First-principles data

Crystal & System & Theory & Remark & Outward kinetic energy left to the MgF2 once it has escaped (estimated after a recoil of 11.7 eV) [eV] & Outward kinetic energy left to the MgF2 once it has escaped (estimated after a recoil of 12.54 eV) [eV] & Outward kinetic energy left to the MgF2 once it has escaped (estimated after a recoil of 19.77 eV) [eV] \\
\hline
MgO(100) with 2 F substituted for each O at 0.7 per nm², from the bare surface & recoil ejection of MgF2 from the surface, outward-normal kick to the whole MgF$_2$ group incl. shared ligands, 4 Mg-O and 5 F-Mg bonds to the surface, Mg 1.41 Å below the highest atom, 1.41 nm² cell, 0 K & r2SCAN molecular dynamics & not checked against measurements & 0.41 & 1.01 & 7.53 \\